Calculated properties

We ran harmonic transition-state theory on optB88-vdW//rev-vdW-DF2 on the reaction Ir(CH3C(O)CHC(CH2)O)(acac)2* → Ir(acac)2* + CH3C(O)CHC(CH2)O* on Ir(100) (acac: acetylacetonate) (remark: the same calculation in rev-vdW-DF2 missed its lab check on barriers; the barrier may be too low, as DFT didn't follow the whole path) and found that its log10 of the forward rate constant in s⁻¹ (200 °C) is 7.1, its log10 of the forward rate constant in s⁻¹ (300 °C) is 8.5, its log10 of the forward rate constant in s⁻¹ (400 °C) is 9.5 and its log10 of the backward rate constant in s⁻¹ (300 °C, per site at unit coverages) is -1.3.
When the reaction O-H* + WF6 → O-WF5* + HF (first ligand exchange) on hydroxylated m-ZrO2(-111) surface with 2.3 nm⁻² terminal OH, 2.3 nm⁻² bridging OH and 2.3 nm⁻² H2O (A_cell = 1.33 nm²) is calculated with rev-vdW-DF2//r2SCAN+rVV10 (remark: r2SCAN+rVV10 missed its lab check on barriers; a higher saddle may lie on the way; the saddle covers only a later part of the step; the saddle covers only part of the step), the reverse barrier (from the adsorbed products) is 0.72 eV.
When transition state 2 of the Sn(OH)F2-OSn(OH)3 + HF2⁻ reaction in aqueous solution (Sn–O scission, cluster model of SnO2) (3 further explicit waters, etchant at 1 mol/L, a path on which the metal first binds the new group; at this point: Sn-F forms, Sn-O breaks and H transfer) is calculated with B3LYP-D4/C-PCM, the Sn-O distance (bond to the leaving group) is 2.107 Å, the magnitude of the imaginary frequency is 174 cm-1, the Sn-F distance (forming bond) is 2.514 Å and the angle between the forming bond and the bond to the leaving group is 67 degrees.
When an F atom (bonded to C, and to Ta of the surface) of intact adsorbed hexafluorobutadiene on bare cubic TaN(100), distorted (coverage 0.65 per nm²) is calculated with PBEsol ΔSCF on r2SCAN+rVV10 geometries (remark: not checked against measurements; the thin slab distorts; the surface is metastable, as it has a lower form; the slab is probably too thin, so it may be 0.4 eV off; at best metastable, as a reacted form is lower), the core-level F 1s binding-energy shift (relative to F bonded to C in gaseous C4F6, 1.31 Å from its heavy neighbour, after adding the adsorbate-free surface's work function) is -4.83 eV.
We ran r2SCAN+rVV10//rev-vdW-DF2 on CH4* → CH3* + H* on Al/Cu-terminated η2-CuAl(001) (axes b < c < a) (remark: the same calculation in rev-vdW-DF2 missed its lab check) and found that its activation barrier from the adsorbed reactant is 1.44 eV and its energy of the transition state relative to the gas-phase reactant is 1.29 eV.
We ran rev-vdW-DF2 on N2(ads) on Mo(110) precovered with cyclopentadienyl (Cp) groups at 2.3 per nm² (slab cell with a surface area of 1.75 nm²) (remark: this method missed its lab check on clean surfaces) and found that its adsorption energy (negative if bound) is -1.62 eV.
We ran r2SCAN ΔSCF on r2SCAN+rVV10 geometries on an N atom (in C9H23HfN3; bonded to 2 C and Hf) of the adsorbed product of the step O-Hf(NEtMe)3* + O → O-Hf(NEtMe)2(NMeCHMe)* + OH (earlier: Hf(NEtMe)4 binds at O-H and loses NEtMe as HNEtMe) on hydroxylated monoclinic HfO2(-111), with 2.3 terminal OH and 2.3 bridging OH per nm² (coverage 0.76 per nm²) (remark: not checked against measurements; the product may have lower forms) and found that its core-level N 1s binding-energy shift (relative to N bonded to 2 C and Hf in gaseous Hf(NEtMe)4) is 0.21 eV, its initial-state part of the N 1s shift (relative to N bonded to 2 C and Hf in gaseous Hf(NEtMe)4) is 1.20 eV and its final-state (screening) part of the N 1s shift (relative to N bonded to 2 C and Hf in gaseous Hf(NEtMe)4) is -0.99 eV.
We ran DFT (PBEsol) on migration of the Ti_B–V_B pair in c-BN (path: the lowest for long-range travel, charge -2) (remark: not checked against measurements) and found that its lowest principal value of the saddle's elastic dipole less the ground state's orientation average (positive if it expands the crystal) is -19.0 eV, its middle principal value of the saddle's elastic dipole less the ground state's orientation average (positive if it expands the crystal) is 3.4 eV and its highest principal value of the saddle's elastic dipole less the ground state's orientation average (positive if it expands the crystal) is 22.8 eV.
When gaseous SnMe3(CH2tBu) (name: trimethyl(neopentyl)tin) is calculated with binary-encounter-Bethe (BEB) theory on G0W0 levels//ωB97X-D3(BJ) (remark: not checked against measurements), the electron-impact ionization rate coefficient (Maxwellian electrons, kT = 2 eV) is 7e-16 m³/s, the electron-impact ionization rate coefficient (Maxwellian electrons, kT = 3 eV) is 5.9e-15 m³/s, the electron-impact ionization rate coefficient (Maxwellian electrons, kT = 5 eV) is 4e-14 m³/s and the electron-impact ionization rate coefficient (Maxwellian electrons, kT = 10 eV) is 2.1e-13 m³/s.
We ran optB88-vdW//rev-vdW-DF2 on the reaction W((CH3)3CN)* → W(CH3C(CH2)(CH3)N)* + H* on W(110) (remark: the same calculation in rev-vdW-DF2 missed its lab check; a bond is so stretched that an adsorbate may be little more than its pieces; a ligand is bound by another atom than usual; the barrier may be too low, as DFT didn't follow the whole path) and found that its activation barrier from the adsorbed reactant is 0.75 eV.
When an N atom (bonded to H, and to Si of the surface) of intact adsorbed NH on hydrogen-passivated Si0.5Ge0.5(100)-2×1 surface (one H on each dimer atom) (surface concentration Γ = 0.82 nm⁻²) is calculated with r2SCAN on r2SCAN+rVV10 geometries (remark: one random arrangement of the alloy; at best metastable, as a reacted form is lower; a bond of the surface opens), the Bader charge of N (ground state) is -1.67 e, the Bader charge of N (with the core hole, counting its charge) is -1.42 e and the adsorbate's gain of Bader electrons with the core hole (which overstates the charge transfer) is 0.51.
We ran PBEsol on HSE06 geometries on F on N's site next to F on N's site in wurtzite GaN [P63mc] (charge +1, spin 1/2, about C1 symmetry, nucleus: Ga with 3 N at 1.93 to 1.96 Å, 3.09 Å from the atom with the most spin) (remark: this charge is never the stable one) and found that its quadrupole coupling eQVzz/h of ⁶⁹Ga is 46.4 MHz and its net spin on the atom (in its Voronoi cell) is 0.123 electrons.
We ran DFT (r2SCAN) on a cobalt-on-germanium substitution in rutile GeO2 [P4_2/mnm] (net spin moment: 2 μB for charge -1, 3 μB for charge -2, metastable defect configuration for charge -1) (remark: a lower electronic state was found; such values missed their lab check) and found that its relaxation energy (charge -1, from the geometry of charge -2) is 0.93 eV, its Huang Rhys factor (charge -1, from the geometry of charge -2) is 13, its effective phonon energy (charge -1, along the -1/-2 configuration coordinate) is 65 meV, its relaxation energy (charge -2, from the geometry of charge -1) is 0.98 eV, its Huang Rhys factor (charge -2, from the geometry of charge -1) is 14 and its effective phonon energy (charge -2, along the -1/-2 configuration coordinate) is 64 meV.
We ran DFT (r2SCAN) on a sodium-on-zinc substitution neighboring a sulfur-on-oxygen substitution in wurtzite ZnO [P6_3mc] (charge +3, C1 but nearly Cs symmetry, local vibrational mode: the highest of 6 found about its light atoms) (remark: its lab check passed, but had no case like this; further local modes may be missing) and found that its harmonic wavenumber is 773 cm-1 and its harmonic wavenumber (³⁴S in place of ³²S at the defect's S) is 766 cm-1.
When SiHI2 adsorbed at 5.7 CO nm⁻² precoverage on the Ni-terminated δ-Ni2Si(100) surface (axes b<a<c) (slab cell with a surface area of 1.05 nm²) is calculated with rev-vdW-DF2 (remark: the layer rearranges into a higher form than its reference, and a lower one may exist), the net Bader charge on the adsorbate is 0.16 e, the work function change on adsorption is -0.26 eV and the highest harmonic wavenumber of the adsorbate is 2176 cm-1.
We ran DFT (PBEsol) on Mg at the (11-24)[1-100] symmetric tilt grain boundary in hcp Ru (one solute atom per 0.65 nm²) (remark: only its sign in r2SCAN was checked against measurements) and found that its Rice-Wang change in the work of separation per solute atom (negative if embrittling) (solute at its most stable site on either fracture surface) is -1.73 eV.